α-Al$_2$O$_3$ in R$\bar{3}$c, nearest-neighbor Ca$_\text{Al}$–La$_\text{Al}$ pair, charge 0, spin 1/2, about C1 symmetry, nucleus: O with 4 Al at 1.84 to 1.98 Å, 2.74 Å from the atom with the most spin by r²SCAN on HSE06 geometries (remark: in a test radical the isotropic part was over 25% off the all-electron value) -> isotropic ¹⁷O hyperfine coupling a -4.54 MHz, axial ¹⁷O hyperfine coupling b (A∥ = a + 2b) -4.18 MHz
β-N$_4$Si$_3$ in P6$_3$/m, Rh$_\text{i}$ defect, charge +1, spin 1, about S6 symmetry, nucleus: Si with 4 N at 1.71 to 1.76 Å, 2.81 Å from the atom with the most spin, mean of 6 alike by HSE06 (remark: the isotropic part lacks core polarization) -> principal ²⁹Si hyperfine value (smallest in size) -0.43 MHz, principal ²⁹Si hyperfine value (middle in size) 1.23 MHz, principal ²⁹Si hyperfine value (largest in size) 1.26 MHz